Hf5C4O (I4/m) was studied in r²SCAN, where its net moment equals 0.00 μB per atom. Within r2SCAN+U, Sr16Ni15CoO48 (Cm) (remark: the magnetic order is undecided) is found to have a net moment of 0.01 μB per atom. beta-SnSe was studied in r2SCAN+rVV10, where its net moment equals 0.00 μB per atom. Ga3Ir2La3 (Cmcm) was studied in r²SCAN, where its net moment equals 0.00 μB per atom.